[rev-vdW-DF2] CH3 on O-precovered Ru(0001) (11.8 O/nm²), 1.02 nm² cell: net Bader charge of the adsorbate = -0.11 e, ΔΦ_ads = -0.14 eV, highest harmonic vibrational frequency of the adsorbate = 3045 cm^-1